DFT results

BaMg4Ag (Pmma)
functional: r2SCAN meta-GGA
bare conduction-electron plasma energy E_p: 3.98 eV
minimum principal-axis bare plasma energy ħω_p,min: 2.46 eV
lowest plasmon excitation energy: 8.93 eV
localised surface plasmon Q factor (−ε_1/ε_2) for 633 nm light: 0.71
solar absorptance α_s (opaque): 29 %
luminous transmittance of a 10 nm thick film: 28 %

Sr2PdZn2 (Amm2)
functional: r2SCAN meta-GGA
bare conduction-electron plasma energy E_p: 4.41 eV
minimum principal-axis bare plasma energy ħω_p,min: 4.15 eV
lowest plasmon excitation energy: 7.75 eV
localised surface plasmon Q factor (−ε_1/ε_2) for 633 nm light: 1.0
solar absorptance α_s (opaque): 34 %
luminous transmittance of a 10 nm thick film: 45 %

dinickel trisulfide (R-3c, #167)
functional: r2SCAN meta-GGA
bare conduction-electron plasma energy E_p: 2.05 eV
minimum principal-axis bare plasma energy ħω_p,min: 1.90 eV
lowest plasmon excitation energy: 22.06 eV
solar absorptance α_s (opaque): 41 %
luminous transmittance of a 10 nm thick film: 23 %
width of the hyperbolic frequency range: 0.00 eV

ZnCu3Sr (Imma, #74)
functional: r2SCAN meta-GGA
bare conduction-electron plasma energy E_p: 4.42 eV
minimum principal-axis bare plasma energy ħω_p,min: 3.68 eV
lowest plasmon excitation energy: 9.65 eV
localised surface plasmon Q factor (−ε_1/ε_2) for 633 nm light: 0.66
solar absorptance α_s (opaque): 30 %
luminous transmittance of a 10 nm thick film: 35 %